Within PET-OMAD-S (machine-learned potential), Ba1 Mg2 P2 (space group No. 139) is found to have an average volume per atom of 23 Å³/atom.